When ZrBa2Li2S5 (C2/m, #12) is calculated with GGA-PBEsol, the conduction-band effective mass is 0.49 mₑ.
When SnAu9Ca2 (C2/m, #12) is calculated with r²SCAN (remark: doubtful: the cell's symmetry or starting geometry may have kept it from a lower structure), the unit-cell parameter a is 9.717 Å, the length of lattice vector b is 5.615 Å and the cell length c is 9.709 Å.